Relaxed structures from a DFT study of these cases:
- C on O's site with added H near the interface of amorphous HfO2 on amorphous InGaZnO4
- C on O's site near the interface of amorphous HfO2 on amorphous InGaZnO4

They can include metastable forms and reference structures, such as a clean host or a free molecule. Learned potentials proposed many of the starting structures, and made any amorphous part.

A periodic cell (CGa20HHf40In20O159Zn20, charge +6, net moment 1 μB), relaxed in r2SCAN:
261
Lattice="11 0 0 0 11 0 0 0 26.3517" pbc="T T T"
O 7.937 1.165 0.128
O 6.07 8.52 0.119
In 1.747 9.454 0.236
O 5.298 0.197 0.516
O 4.463 5.731 0.454
Ga 0.853 4.423 0.702
O 3.463 8.391 0.667
O 10.368 5.636 0.809
In 9.677 2.136 0.93
Zn 5.29 2.108 0.998
O 0.25 7.998 1.229
Zn 6.994 7.546 1.506
O 7.182 5.479 1.615
O 7.714 9.821 1.561
In 4.929 9.661 1.827
In 1.991 1.155 1.946
In 9.769 9.566 1.903
O 0.745 2.895 1.968
O 1.849 5.486 1.965
In 3.64 6.735 2.04
O 0.856 10.342 1.956
Zn 7.324 0.645 2.115
Ga 9.015 5.516 2.097
O 3.719 2.365 2.213
O 8.713 7.405 2.385
O 9.224 3.727 2.614
Zn 6.095 4.285 2.637
Ga 0.751 6.893 2.636
O 9.264 0.952 2.741
O 6.468 2.422 2.664
Zn 2.983 4.004 2.822
O 5.365 7.812 2.783
O 3.373 10.654 2.816
O 2.182 7.844 3.326
O 5.95 10.854 3.48
O 4.619 5.092 3.581
Ga 1.908 9.733 3.569
Zn 4.527 1.235 3.679
O 10.509 5.975 3.68
Zn 8.224 2.52 3.829
In 0.099 3.865 3.779
O 10.308 9.197 3.96
O 1.345 0.663 4.134
O 2.007 4.098 4.497
In 5.81 6.845 4.52
In 9.119 7.492 4.471
In 10.303 0.318 4.554
O 7.545 5.728 4.769
Ga 6.806 10.267 4.934
O 10.225 2.554 5.122
O 7.22 8.477 5.281
O 8.389 0.115 5.423
O 3.906 2.004 5.434
O 2.449 9.58 5.392
O 7.339 2.688 5.564
In 3.651 4.393 5.653
O 4.199 6.55 5.832
In 2.238 0.666 6.063
Ga 7.254 4.48 6.091
Ga 3.148 8.079 6.143
Zn 5.547 2.177 6.375
O 0.13 10.634 6.444
O 6.063 0.063 6.486
O 9.731 7.58 6.59
Zn 0.471 8.776 6.67
Ga 10.661 3.031 6.839
O 5.522 4.335 6.857
Ga 7.902 1.045 6.963
O 1.732 7.402 7.081
O 4.65 8.691 7.078
O 0.174 4.761 7.15
In 8.031 8.684 7.329
O 8.453 4.778 7.448
O 1.072 1.919 7.491
Ga 9.848 5.967 7.536
Zn 5.231 6.934 7.58
O 3.05 4.307 7.696
O 9.332 2.062 7.767
Ga 4.983 10.3 7.776
O 3.282 0.052 7.935
Zn 1.735 5.717 8
O 6.643 1.972 8.089
O 7.055 7.155 8.204
O 8.498 10.531 8.184
In 10.663 0.376 8.315
Zn 2.232 2.762 8.737
Ga 4.656 4.394 8.795
O 0.8 9.51 8.841
In 7.904 3.379 8.967
O 10.439 6.562 9.239
O 4.556 6.263 9.295
Ga 2.496 10.102 9.355
Zn 5.421 1.504 9.507
O 5.777 10.567 9.504
O 3.975 2.75 9.595
O 6.304 4.409 9.755
O 2.097 5.744 9.953
Ga 0.051 8.233 9.962
O 3.684 8.8 9.969
O 9.539 3.849 10.075
In 6.57 6.481 10.143
O 10.213 0.633 10.319
In 8.334 10.607 10.323
O 9.344 8.737 10.404
O 1.345 2.888 10.589
Ga 3.204 7.089 10.585
O 2.357 0.287 10.71
Ga 9.867 5.536 10.681
O 7.565 1.698 10.947
Ga 5.129 9.499 10.928
O 1.393 7.965 11.214
O 6.515 8.296 11.164
In 10.351 2.488 11.31
Ga 1.712 4.57 11.274
O 8.282 6.087 11.401
O 5.426 1.644 11.537
In 3.204 2.023 11.62
Zn 0.873 0.118 11.911
C 6.654 1.7 11.881
O 0.09 5.082 11.975
O 3.229 4.067 12.178
O 4.236 6.808 12.163
In 8.661 8.098 12.282
O 8.081 10.214 12.456
O 10.803 9.806 12.745
O 4.899 9.911 12.705
H 7.157 10.261 12.756
O 10.612 1.469 13.014
Ga 4.359 5.19 13.044
Ga 0.838 8.338 12.961
O 7.001 1.687 13.092
Zn 7.619 5.309 13.163
O 2.354 1.046 13.286
O 10.389 7.248 13.321
Zn 5.573 8.078 13.29
O 5.97 4.442 13.46
O 7.377 7.315 13.702
Zn 9.591 10.937 13.769
Zn 3.383 10.336 13.865
O 1.027 3.793 14.023
O 2.295 8.471 14.046
O 9.103 4.535 14.103
Hf 10.9 5.426 14.121
Hf 0.964 1.952 14.611
O 4.042 5.501 14.899
Hf 6.575 1.282 15.044
O 8.289 0.203 15.222
O 4.929 8.249 15.166
O 4.81 2.322 15.403
Zn 8.22 7.056 15.416
Hf 3.152 7.284 15.418
O 0.157 0.048 15.487
O 1.371 6.197 15.457
Hf 5.585 4.26 15.609
O 10.151 2.438 15.68
O 2.888 10.659 15.693
O 7.312 2.932 15.792
O 5.519 10.859 15.944
O 9.845 6.03 15.972
O 7.079 5.572 16.077
Hf 8.961 4.091 16.217
O 2.162 2.257 16.253
O 7.779 8.478 16.631
Hf 9.576 0.785 16.675
Hf 3.933 1.058 16.844
Hf 5.9 9.026 16.787
Hf 1.314 9.929 16.831
O 2.541 8.158 17.126
O 10.821 8.316 17.099
Hf 0.451 6.391 17.302
O 10.89 4.255 17.398
O 5.229 4.374 17.544
O 5.184 7.402 17.808
Hf 1.732 3.378 17.85
O 10.732 10.686 17.999
O 5.637 1.444 18.08
O 8.294 4.556 18.054
O 2.558 10.836 18.149
O 9.318 2.066 18.234
Hf 6.704 5.969 18.239
Hf 9.164 8.807 18.225
O 8.262 10.638 18.28
O 2.038 5.369 18.408
O 3.368 2.388 18.527
O 5.248 9.865 18.596
O 0.85 2.189 19.1
O 8.077 7.275 19.053
Hf 3.654 8.542 19.093
O 10.562 6.165 19.199
Hf 5.201 3.219 19.253
Hf 9.875 3.871 19.273
Hf 9.764 0.625 19.688
O 1.688 7.965 19.667
Hf 6.278 0.342 19.791
Hf 2.537 0.922 19.949
O 5.905 5.225 19.855
O 9.984 8.869 20.047
O 6.868 2.482 20.179
Hf 1.408 5.97 20.334
O 4.578 1.316 20.504
O 8.674 4.87 20.53
O 4.329 7.566 20.616
O 3.068 9.989 20.57
O 0.564 0.186 20.68
O 0.456 4.24 20.726
O 8.159 0.132 20.805
O 9.656 2.368 20.781
O 4.144 3.868 20.864
Hf 9.269 6.783 20.889
Hf 0.763 9.174 21.135
O 6 10.025 21.493
O 2.276 2.122 21.58
Hf 7.604 3.595 21.715
Hf 4.729 5.733 21.658
O 0.195 7.086 21.708
O 7.901 7.911 21.818
Hf 0.376 2.493 21.933
O 2.576 5.995 21.961
Hf 4.212 9.323 22.317
Hf 4.181 2.43 22.419
O 6.588 5.253 22.351
Hf 7.922 9.844 22.397
O 2.129 8.739 22.611
O 10.11 9.598 22.595
O 9.044 5.781 22.85
O 4.023 0.307 22.898
O 6.241 2.502 22.907
O 5.092 7.493 23.087
O 8.833 2.986 23.22
O 4.207 4.38 23.264
O 0.563 0.975 23.473
Hf 1.605 6.986 23.456
O 0.514 3.587 23.56
Hf 7.333 6.807 23.56
O 8.567 0.215 24.03
O 7.307 8.855 24.125
O 3.343 2.228 24.387
Hf 9.738 4.543 24.354
Hf 10.443 10.504 24.388
O 4.018 9.366 24.522
O 6.183 0.403 24.601
Hf 7.42 2.069 24.565
O 0.167 6.115 24.616
O 3.006 6.411 24.74
Hf 4.197 0.336 24.921
O 5.956 5.994 24.882
O 0.671 8.724 24.918
Hf 1.254 2.131 25.029
Hf 4.007 4.402 25.224
O 8.566 6.473 25.254
Hf 4.636 7.521 25.264
O 8.255 3.722 25.536
O 5.615 3.175 25.785
Hf 7.339 10.113 25.81
O 10.751 3.357 25.908
Hf 10.235 7.366 25.878
O 9.362 9.334 25.936
O 10.909 0.803 25.987
O 2.264 3.781 26.047
O 2.468 0.491 26.17
Zn 6.859 4.883 26.157

A periodic cell (CGa20HHf40In20O159Zn20, charge +7), relaxed in r2SCAN:
261
Lattice="11 0 0 0 11 0 0 0 26.3517" pbc="T T T"
O 7.929 1.16 0.137
O 6.052 8.524 0.124
In 1.729 9.461 0.235
O 5.291 0.196 0.524
O 4.463 5.705 0.48
Ga 0.84 4.424 0.704
O 3.447 8.398 0.667
O 10.361 5.642 0.825
In 9.667 2.134 0.93
Zn 5.265 2.103 0.985
O 0.232 8.005 1.238
Zn 6.989 7.556 1.498
O 7.167 5.482 1.615
O 7.705 9.81 1.57
In 4.906 9.662 1.827
In 1.976 1.156 1.942
In 9.758 9.568 1.904
O 0.734 2.898 1.98
O 1.838 5.49 1.964
In 3.619 6.744 2.026
O 0.842 10.346 1.966
Zn 7.301 0.64 2.098
Ga 8.998 5.512 2.096
O 3.704 2.365 2.213
O 8.694 7.394 2.403
O 9.216 3.732 2.626
Zn 6.048 4.271 2.57
Ga 0.738 6.89 2.635
O 6.444 2.417 2.656
O 9.235 0.958 2.758
Zn 2.959 4.005 2.804
O 5.349 7.812 2.781
O 3.356 10.655 2.833
O 2.17 7.846 3.327
O 5.936 10.854 3.479
O 4.623 5.073 3.591
Ga 1.887 9.732 3.574
Zn 4.511 1.237 3.676
O 10.511 5.975 3.699
Zn 8.19 2.527 3.805
In 0.088 3.86 3.794
O 10.294 9.2 3.968
O 1.32 0.66 4.15
O 2.004 4.102 4.491
In 5.82 6.808 4.478
In 9.126 7.484 4.47
In 10.276 0.323 4.566
O 7.567 5.749 4.802
Ga 6.792 10.271 4.928
O 10.222 2.547 5.139
O 7.212 8.479 5.273
O 3.893 2.004 5.435
O 2.396 9.568 5.409
O 8.381 0.074 5.467
O 7.333 2.688 5.549
In 3.657 4.398 5.63
O 4.216 6.565 5.802
In 2.204 0.676 6.067
Ga 7.271 4.472 6.093
Ga 3.151 8.076 6.13
Zn 5.543 2.191 6.353
O 6.049 0.073 6.478
O 0.088 10.625 6.466
O 9.733 7.573 6.592
Zn 0.502 8.779 6.653
O 5.533 4.364 6.838
Ga 10.639 3.009 6.861
Ga 7.872 1.022 6.988
O 0.174 4.739 7.15
O 1.735 7.381 7.06
O 4.651 8.707 7.054
In 8.027 8.672 7.28
O 8.479 4.748 7.446
O 1.047 1.903 7.525
Ga 9.858 5.958 7.535
Zn 5.274 6.945 7.516
O 3.066 4.3 7.668
Ga 4.938 10.326 7.75
O 9.307 2.031 7.783
O 3.238 0.063 7.908
Zn 1.741 5.697 7.978
O 6.621 1.999 8.073
O 7.087 7.139 8.168
O 8.437 10.467 8.199
In 10.623 0.331 8.339
Zn 2.243 2.762 8.73
Ga 4.666 4.427 8.775
O 0.825 9.482 8.847
In 7.888 3.379 8.976
O 4.581 6.307 9.223
O 10.462 6.515 9.239
Ga 2.496 10.126 9.36
Zn 5.415 1.552 9.522
O 5.673 10.635 9.459
O 3.978 2.803 9.604
O 6.312 4.465 9.741
O 2.154 5.732 9.919
Ga 0.131 8.175 9.97
O 3.693 8.822 9.96
O 9.48 3.811 10.154
In 6.553 6.564 10.152
O 10.09 0.559 10.299
In 8.244 10.423 10.342
Ga 3.264 7.085 10.531
O 9.459 8.683 10.461
O 1.33 2.916 10.586
O 2.36 0.337 10.692
Ga 9.838 5.516 10.686
O 7.457 1.551 10.914
O 6.721 8.557 10.891
Ga 5.142 9.533 10.901
O 1.471 7.907 11.225
In 10.358 2.38 11.262
Ga 1.69 4.607 11.264
O 8.26 6.114 11.392
O 5.35 1.607 11.581
In 3.195 2.085 11.632
C 6.591 1.603 11.884
Zn 1.003 0.101 12.015
O 0.1 5.173 11.969
O 4.519 6.794 11.988
O 3.228 4.142 12.159
In 8.755 8.077 12.327
O 8.206 10.175 12.53
O 4.918 9.849 12.693
O 10.928 9.792 12.791
H 7.303 10.235 12.875
O 10.662 1.449 13.006
Ga 4.441 5.212 12.981
Ga 0.918 8.3 12.97
O 6.98 1.583 13.082
Zn 7.633 5.287 13.146
O 2.407 1.056 13.297
O 6.003 4.392 13.432
O 10.438 7.269 13.385
Zn 5.588 8.101 13.367
O 7.37 7.321 13.668
Zn 9.673 10.914 13.806
Zn 3.438 10.32 13.895
O 1.049 3.792 13.984
O 2.408 8.389 14.011
O 9.122 4.549 14.095
Hf 10.924 5.421 14.131
Hf 0.977 1.968 14.618
O 4.099 5.533 14.829
Hf 6.586 1.277 15.055
O 8.302 0.208 15.232
O 4.939 8.27 15.202
O 4.818 2.322 15.4
Zn 8.218 7.056 15.407
O 0.16 0.056 15.488
O 1.4 6.175 15.484
Hf 3.184 7.259 15.466
Hf 5.597 4.254 15.591
O 10.17 2.454 15.675
O 2.878 10.658 15.69
O 7.324 2.941 15.776
O 5.513 10.859 15.943
O 9.855 6.038 15.969
O 7.087 5.574 16.059
Hf 8.965 4.106 16.218
O 2.17 2.276 16.255
O 7.784 8.474 16.625
Hf 9.581 0.801 16.68
Hf 3.931 1.069 16.846
Hf 5.914 9.045 16.82
Hf 1.31 9.935 16.846
O 2.523 8.165 17.145
O 10.818 8.326 17.1
Hf 0.451 6.404 17.313
O 10.887 4.265 17.405
O 5.227 4.378 17.523
O 5.167 7.405 17.797
Hf 1.729 3.391 17.86
O 10.73 10.699 18.004
O 5.63 1.447 18.078
O 8.288 4.567 18.051
O 9.312 2.078 18.235
Hf 6.697 5.975 18.232
Hf 9.16 8.812 18.227
O 2.561 10.845 18.151
O 8.255 10.641 18.277
O 2.037 5.377 18.422
O 3.364 2.395 18.53
O 5.248 9.867 18.617
O 0.847 2.196 19.105
O 8.065 7.284 19.052
Hf 3.638 8.55 19.102
Hf 5.195 3.229 19.248
O 10.554 6.172 19.204
Hf 9.867 3.881 19.278
Hf 9.753 0.632 19.692
O 1.676 7.971 19.678
Hf 6.268 0.351 19.803
O 5.891 5.234 19.843
Hf 2.528 0.932 19.952
O 9.975 8.874 20.051
O 6.857 2.49 20.178
Hf 1.398 5.976 20.346
O 4.569 1.324 20.508
O 8.661 4.879 20.531
O 4.318 7.572 20.621
O 3.053 9.996 20.575
O 0.551 0.196 20.687
O 0.444 4.246 20.733
O 8.149 0.137 20.81
O 9.644 2.376 20.783
O 4.14 3.874 20.863
Hf 9.259 6.79 20.891
Hf 0.752 9.181 21.144
O 5.989 10.033 21.504
O 2.268 2.13 21.584
Hf 7.597 3.598 21.716
Hf 4.719 5.737 21.657
O 0.184 7.091 21.718
O 7.888 7.914 21.823
Hf 0.366 2.494 21.934
O 2.567 6 21.971
O 6.577 5.258 22.348
Hf 4.199 9.329 22.318
Hf 4.172 2.438 22.419
Hf 7.91 9.848 22.401
O 2.118 8.742 22.619
O 10.098 9.602 22.601
O 4.01 0.313 22.9
O 6.233 2.505 22.91
O 9.033 5.782 22.857
O 5.079 7.498 23.092
O 8.822 2.987 23.224
O 4.198 4.385 23.266
O 0.552 0.976 23.48
Hf 1.596 6.989 23.464
O 0.503 3.586 23.566
Hf 7.322 6.808 23.561
O 8.555 0.216 24.038
O 7.295 8.855 24.131
O 3.334 2.234 24.393
Hf 9.73 4.54 24.353
Hf 10.431 10.507 24.39
O 4.008 9.37 24.523
O 6.172 0.405 24.608
Hf 7.409 2.071 24.566
O 0.158 6.113 24.624
O 2.996 6.413 24.758
Hf 4.187 0.34 24.918
O 5.94 5.996 24.884
O 0.659 8.724 24.923
Hf 1.245 2.135 25.031
Hf 3.997 4.402 25.226
O 8.551 6.473 25.265
Hf 4.626 7.529 25.255
O 8.252 3.718 25.546
O 5.61 3.175 25.785
Hf 7.329 10.112 25.81
O 10.742 3.359 25.915
Hf 10.223 7.366 25.881
O 9.352 9.336 25.944
O 10.905 0.804 25.998
O 2.256 3.78 26.058
Zn 6.859 4.891 26.147
O 2.462 0.491 26.179

A periodic cell (CGa20HHf40In20O159Zn20, charge +7), relaxed in r2SCAN:
261
Lattice="11 0 0 0 11 0 0 0 26.3517" pbc="T T T"
O 7.947 1.119 0.102
O 6.097 8.503 0.137
In 1.764 9.419 0.252
O 4.484 5.764 0.447
O 5.254 0.17 0.513
Ga 0.94 4.413 0.703
O 3.5 8.383 0.67
In 9.645 2.221 0.872
O 10.464 5.676 0.867
Zn 5.27 2.085 0.968
O 0.269 8.034 1.177
O 7.252 5.542 1.571
Zn 7.004 7.582 1.584
O 7.714 9.841 1.573
In 1.975 1.146 1.929
In 9.775 9.595 1.878
In 4.912 9.658 1.866
O 0.837 10.366 1.946
O 0.752 2.889 1.952
O 1.89 5.441 2.018
Zn 7.324 0.668 2.087
Ga 9.058 5.583 2.133
In 3.66 6.729 2.082
O 3.718 2.314 2.223
O 8.795 7.49 2.332
O 6.519 2.465 2.526
Zn 6.112 4.315 2.475
O 9.254 3.782 2.598
Ga 0.735 6.869 2.554
O 9.245 1.03 2.736
Zn 3.036 3.962 2.899
O 5.393 7.831 2.858
O 3.34 10.613 2.904
O 2.121 7.891 3.209
O 4.656 5.066 3.439
O 5.953 10.906 3.487
Ga 1.811 9.717 3.594
Zn 4.428 1.178 3.702
In 0.125 3.901 3.743
O 10.517 6.024 3.697
Zn 8.185 2.584 3.751
O 10.258 9.316 3.978
O 1.317 0.665 4.156
In 9.093 7.602 4.451
In 10.249 0.424 4.566
O 2.014 3.945 4.56
O 7.625 5.964 4.573
In 5.622 6.745 4.604
Ga 6.835 10.324 4.934
O 10.224 2.649 5.132
O 3.631 6.555 5.299
O 7.21 2.949 5.413
O 7.308 8.601 5.414
O 8.318 0.339 5.453
O 3.881 2.03 5.479
O 2.143 9.463 5.484
In 3.59 4.462 5.746
Ga 7.341 4.705 5.878
In 2.131 0.706 6.086
Zn 5.629 2.083 6.157
Ga 2.975 7.968 6.182
O 5.975 0.072 6.435
O 5.623 5.231 6.402
O 0.012 10.825 6.521
O 9.772 7.692 6.622
Zn 0.473 8.93 6.703
Ga 10.693 3.087 6.835
O 4.659 8.468 6.873
Ga 7.955 1.066 7.103
O 0.242 4.798 7.218
O 8.439 4.978 7.344
O 1.7 7.469 7.426
In 8.078 8.761 7.423
Ga 9.939 6.049 7.479
Ga 4.853 10.14 7.541
O 1.097 2.018 7.567
Zn 5.434 6.809 7.588
O 9.313 2.207 7.784
O 3.173 4.331 7.843
O 3.162 10.842 7.802
O 6.623 2.126 7.979
Zn 1.773 5.714 8.206
O 8.469 10.624 8.298
In 10.658 0.555 8.448
O 7.053 7.421 8.497
In 7.753 3.654 8.844
O 0.621 9.587 8.815
Zn 2.167 2.822 8.922
O 10.413 6.519 9.239
O 5.666 10.543 9.177
O 4.516 6.545 9.288
Ga 2.365 10.07 9.303
Zn 5.487 1.481 9.408
Ga 4.276 4.582 9.408
O 4.016 2.622 9.743
O 6.134 4.592 9.775
Ga 10.94 8.233 9.857
O 9.206 3.804 10.237
O 2.497 5.415 10.182
O 3.551 8.958 10.22
O 1.99 0.421 10.432
O 10.062 0.86 10.42
In 6.419 6.694 10.384
O 9.256 8.768 10.387
In 8.358 10.671 10.499
Ga 9.726 5.509 10.644
Ga 3.216 7.114 10.628
O 1.358 3.026 10.747
Ga 5.119 9.724 10.717
O 1.364 7.795 10.938
O 6.765 1.151 11.129
O 8.239 6.265 11.411
O 6.349 8.653 11.475
In 3.07 1.906 11.556
In 10.415 2.754 11.58
Zn 0.622 0.081 11.763
Ga 1.809 4.64 11.833
O 4.868 0.254 11.931
O 10.907 4.949 11.909
O 4.641 6.651 11.976
C 6.046 0.87 12.197
O 3.5 3.858 12.181
In 8.952 8.156 12.411
O 10.885 9.552 12.61
O 8.299 10.218 12.648
Ga 1.025 8.039 12.768
O 10.591 1.353 13.048
Ga 4.582 5.044 12.961
O 1.962 6.19 13.132
H 7.477 10.373 13.129
O 2.276 0.922 13.163
Zn 7.833 5.336 13.199
O 6.39 1.099 13.349
Zn 5.759 7.848 13.304
O 6.213 4.412 13.445
O 10.494 7.17 13.424
O 1.073 3.579 13.684
O 7.585 7.351 13.751
O 2.489 8.61 13.751
Zn 9.732 10.792 13.892
Zn 3.102 10.375 13.95
O 9.267 4.482 14.112
Hf 0.12 5.37 14.137
Hf 1.008 1.812 14.619
O 4.176 5.401 14.771
Hf 3.001 7.039 14.989
O 4.86 8.072 14.988
O 8.18 0.162 15.397
O 4.797 2.339 15.418
O 10.971 10.891 15.433
Hf 5.71 4.227 15.543
Zn 8.364 7.078 15.498
O 2.41 0.035 15.596
Hf 6.473 1.18 15.746
O 10.265 2.415 15.696
O 1.483 5.812 15.667
O 7.407 2.952 15.769
O 5.071 10.666 15.833
O 9.963 6.031 15.974
O 7.142 5.608 16.064
O 2.149 2.49 16.201
Hf 9.054 4.104 16.199
Hf 9.569 0.809 16.69
Hf 3.72 1.119 16.745
O 2.328 8.082 16.729
O 7.644 8.462 16.666
Hf 5.723 8.876 16.681
Hf 1.209 9.85 16.829
O 10.686 8.309 17.121
Hf 0.538 6.467 17.357
O 5.342 4.324 17.506
O 10.932 4.25 17.458
O 5.811 1.358 17.721
O 5.076 7.331 17.789
Hf 1.766 3.458 17.896
O 8.334 4.569 18.041
O 10.714 10.698 17.996
O 2.601 10.707 18.074
Hf 6.718 5.923 18.201
O 9.341 2.068 18.26
Hf 9.054 8.793 18.258
O 3.437 2.333 18.436
O 8.215 10.657 18.38
O 2.122 5.397 18.488
O 5.292 9.783 18.557
O 0.949 2.129 19.078
O 8.058 7.237 19.077
Hf 3.683 8.482 19.097
Hf 5.261 3.176 19.21
O 10.586 6.127 19.222
Hf 9.888 3.875 19.28
O 1.684 7.949 19.543
Hf 9.775 0.611 19.71
Hf 6.358 0.205 19.751
O 5.929 5.161 19.831
Hf 2.585 0.86 19.875
O 9.984 8.86 20.03
O 6.919 2.406 20.072
O 4.652 1.238 20.33
Hf 1.429 5.946 20.363
O 3.092 9.94 20.539
O 8.693 4.84 20.554
O 4.343 7.536 20.621
O 0.589 0.159 20.667
O 0.535 4.187 20.685
O 9.701 2.352 20.805
O 4.212 3.79 20.834
O 8.193 0.131 20.861
Hf 9.291 6.758 20.899
Hf 0.779 9.152 21.109
O 6.043 9.968 21.425
O 2.359 2.037 21.517
Hf 7.61 3.512 21.672
Hf 4.764 5.671 21.659
O 0.233 7.091 21.696
O 7.916 7.887 21.812
Hf 0.464 2.426 21.884
O 2.612 5.97 21.973
O 6.627 5.191 22.337
Hf 4.248 9.27 22.297
Hf 4.224 2.365 22.401
Hf 7.967 9.816 22.414
O 2.162 8.721 22.572
O 10.134 9.585 22.584
O 6.263 2.418 22.849
O 9.098 5.808 22.845
O 4.098 0.256 22.854
O 5.149 7.445 23.067
O 8.783 3.009 23.24
O 4.241 4.324 23.244
O 0.619 0.943 23.451
O 0.527 3.542 23.506
Hf 7.351 6.773 23.535
Hf 1.641 6.987 23.47
O 8.585 0.192 24.019
O 7.332 8.811 24.13
O 3.363 2.16 24.343
Hf 9.78 4.511 24.329
Hf 10.469 10.504 24.385
O 4.034 9.314 24.492
O 6.192 0.366 24.605
Hf 7.406 2.047 24.583
O 0.197 6.099 24.608
O 3.05 6.397 24.722
Hf 4.201 0.282 24.904
O 5.972 5.934 24.866
O 0.693 8.711 24.898
Hf 1.288 2.127 25.009
Hf 4.089 4.408 25.219
O 8.588 6.38 25.256
Hf 4.68 7.498 25.29
O 8.363 3.631 25.62
O 5.673 3.142 25.744
Hf 7.355 10.085 25.815
O 10.838 3.411 25.884
Hf 10.247 7.349 25.863
O 9.376 9.319 25.926
O 10.893 0.85 25.952
O 2.353 3.752 26.043
Zn 7.029 4.931 26.111
O 2.462 0.457 26.154
